compound  system  functional  Wiberg bond order from W to the ligand's alcohol O  minimum Wiberg bond order between W and a carboxyl O of the ligand  max WBI(W–O_carboxyl)  smallest Wiberg bond order between W and an oxo ligand  highest W–oxo Wiberg bond order  Wiberg index W_W–OH
[WO2(C6H6O7)(OH)]⁻ in aqueous solution  distorted octahedral, singlet, ligand bound by 1 alcohol O and 2 carboxyl O, protonated at carboxyl O ×2; ligand, in any protonation state: citrate  ωB97M-V/SMD//B3LYP-D4 with no outer waters  0.70  0.15  0.32  1.61  1.62  0.78